Calculated properties

compound	symmetry	case	method	softest optical mode frequency at q = 0 (negative if unstable) [cm-1]
ordered CdS0.5Se0.25Te0.25	P3m1, trigonal	-	DFT-LDA	24.47
CO2	Cmce, orthorhombic	P = 2 GPa	DFT-LDA	98.18
CoMn2VO6	R3, rhombohedral	-	SevenNet-0 (machine-learned potential)	102.1
LaGa2	P6/mmm, hexagonal	uniaxial ε_[1-100] = +2%, ε_⊥ = 0	r2SCAN meta-GGA	56.51
Sn2Si5	R3m, rhombohedral	-	PET-OMat-S (machine-learned potential)	37.59
Fr2PtH4	I4/mmm	-	PET-MAD-S 1.6 (machine-learned potential)	29.91
ordered NbCoSi0.25Ge0.75	P-43m, cubic	-	PET-OMat-S (machine-learned potential)	135.1
Sc4PdAu2Ga	R-3m, rhombohedral	-	MACE-MPA-0 (machine-learned potential)	41.62